Ca2Rh3P [R-3m], neutral Ca-on-Rh antisite, 24-atom cell | vdW-DF-C09 | N(E) within ~0.4 eV of E<sub>F</sub> 0.489 states/eV per atom
LuAu3 [Pmmn] | AM05 | N(E) within ~0.4 eV of E<sub>F</sub> 0.353 states/eV per atom
trigonal KMgSbCl<sub>6</sub> [#149], Ge atom occupying a Sb lattice site (Ge<sub>Sb</sub>), with 25% germanium | HLE16 | M<sub>tot</sub> per cell 1.008 μ_B | max. atomic spin moment m<sub>s</sub> 0.328 μ_B
tetragonal Ca<sub>2</sub>Pt<sub>4</sub>ZnSi<sub>3</sub> [#115], Ag atom occupying a Pt lattice site (Ag<sub>Pt</sub>) (site 2 of 3), 1 out of 16 | r²SCAN+SOC (remark: doubtful: it includes the strain energy of another functional's geometry) | energy of substitution 1.63 eV
rhombohedral CdInPSe [#160], (11-20) face, 6.3 Å thin film | HSE06 | calculated band-gap energy 1.96 eV
monoclinic InAlSb<sub>2</sub> [#6], neutral Al monovacancy (V<sub>Al</sub>) (site 1 of 3), relative to the pure elements, supercell of 48 atoms | r²SCAN+SOC (remark: doubtful: it includes the strain energy of another functional's geometry) | defect formation energy 2.70 eV
tetragonal HfSe [#109], (1 0 0) face, 10.6 Å thin film | r2SCAN | specific surface energy 1.41 J m⁻²
Sc2In2GaN5 [Immm] | optB88-vdW (remark: doubtful) | hole effective mass (harmonic mean over directions) 0.483 m0